According to r2SCAN, an O vacancy holding one H (charge 0; as H on metal; the missing O was bonded to 3 Ga; nearest metals Ga at 1.7 Å, Ga at 2.5 Å, Ga at 2.7 Å, Ga at 3.2 Å and Ga at 3.7 Å) in amorphous Ga2O3 (remark: not checked against measurements; a learned potential made the glass; this form is never the stable one in HSE06) has an RMS field spread σ_B of the whole In, Ga and H EPR hyperfine pattern about its center of gravity of 193.9 mT, a standard deviation of the complete electron paramagnetic resonance line shape from hyperfine coupling to all indium, gallium and hydrogen nuclei but the single largest contributor of 4.9 mT and a PR_spin (fraction of cell, ≈180 atoms) of 0.016.